Computed values

trigonal lanthanum iridium iodide (La4Ir2I3) in P-3m1 by DFT-r2SCAN => relative spread of the superconducting gap Δk across the Fermi surface in r2SCAN 25 %, clean-limit coherence length (r2SCAN) 245 nm, intrinsic London penetration depth calculated with r²SCAN 119 nm, λep⟨(ħω)²⟩ 47.4 meV², logarithmic average phonon frequency ω_log in r2SCAN 7.9 meV
orthorhombic terbium rhenium boride (Tb3ReB7) in Cmcm by DFT-r2SCAN => relative spread of the superconducting gap Δk across the Fermi surface in r2SCAN 70 %, clean-limit coherence length (r2SCAN) 68 nm, intrinsic London penetration depth calculated with r²SCAN 137 nm, electron–phonon coupling constant times mean square phonon energy in r2SCAN 926 meV², logarithmic average phonon frequency ω_log in r2SCAN 28.4 meV
rhombohedral Hf3NbC2N2 in R-3m by DFT-r2SCAN => relative spread of the superconducting gap Δk across the Fermi surface in r2SCAN 50 %, clean-limit coherence length 76 nm, intrinsic London penetration depth calculated with r²SCAN 41 nm, electron–phonon coupling constant times mean square phonon energy in r2SCAN 1203 meV², logarithmic average phonon frequency ω_log in r2SCAN 27.1 meV
LiSc2O3 in Cmmm by DFT-r2SCAN => relative spread of the superconducting gap Δk across the Fermi surface in r2SCAN 177 %, clean-limit coherence length (r2SCAN) 296 nm, intrinsic London penetration depth calculated with r²SCAN 52 nm, electron–phonon coupling constant times mean square phonon energy in r2SCAN 803 meV², logarithmic average phonon frequency ω_log in r2SCAN 37.5 meV
Er2Ni2Cd in P4/mbm by DFT-r2SCAN => relative spread of the superconducting gap Δk across the Fermi surface in r2SCAN 38 %, clean-limit coherence length (r2SCAN) 352 nm, intrinsic London penetration depth calculated with r²SCAN 64 nm, electron–phonon coupling constant times mean square phonon energy in r2SCAN 88 meV², logarithmic average phonon frequency ω_log in r2SCAN 11.4 meV
tetragonal zirconium titanium nitride (Zr4TiN5) in I4/m by DFT-r2SCAN => relative spread of the superconducting gap Δk across the Fermi surface in r2SCAN 43 %, clean-limit coherence length (r2SCAN) 35 nm, intrinsic London penetration depth calculated with r²SCAN 37 nm, electron–phonon coupling constant times mean square phonon energy in r2SCAN 1161 meV², electron-phonon-coupling-weighted log-average phonon energy 24.2 meV
cubic Sr-Pr-Ir compound SrPrIr4 in F-43m by DFT-r2SCAN => relative spread of the superconducting gap Δk across the Fermi surface in r2SCAN 23 %, clean-limit coherence length (r2SCAN) 5 nm, intrinsic London penetration depth calculated with r²SCAN 108 nm, electron–phonon coupling constant times mean square phonon energy in r2SCAN 176 meV², logarithmic average phonon frequency ω_log in r2SCAN 8.0 meV, depairing critical current density in the clean limit 161 MA/cm²
tetragonal Rb-Ag-In compound RbAg2In9 in I4_1/amd by DFT-r2SCAN => relative spread of the superconducting gap Δk across the Fermi surface in r2SCAN 13 %, clean-limit coherence length (r2SCAN) 81 nm, intrinsic London penetration depth calculated with r²SCAN 66 nm, electron–phonon coupling constant times mean square phonon energy in r2SCAN 57 meV², logarithmic average phonon frequency ω_log in r2SCAN 3.9 meV, depairing critical current density in the clean limit 28.4 MA/cm²
Ho3Rh3Ga8 in Immm by DFT-r2SCAN => relative spread of the superconducting gap Δk across the Fermi surface in r2SCAN 42 %, clean-limit coherence length (r2SCAN) 130 nm, intrinsic London penetration depth calculated with r²SCAN 78 nm, electron–phonon coupling constant times mean square phonon energy in r2SCAN 152 meV², logarithmic average phonon frequency ω_log in r2SCAN 13.4 meV
tetragonal tantalum nitride (Ta4N5) in I4/m by DFT-r2SCAN => relative spread of the superconducting gap Δk across the Fermi surface in r2SCAN 77 %, clean-limit coherence length (r2SCAN) 35 nm, intrinsic London penetration depth calculated with r²SCAN 58 nm, electron–phonon coupling constant times mean square phonon energy in r2SCAN 845 meV², logarithmic average phonon frequency ω_log in r2SCAN 9.6 meV
rhombohedral scandium magnesium oxide (Sc2MgO) in R-3m by DFT-r2SCAN => relative spread of the superconducting gap Δk across the Fermi surface in r2SCAN 91 %, clean-limit coherence length (r2SCAN) 499 nm, intrinsic London penetration depth calculated with r²SCAN 76 nm, electron–phonon coupling constant times mean square phonon energy in r2SCAN 393 meV², electron-phonon-coupling-weighted log-average phonon energy 24.3 meV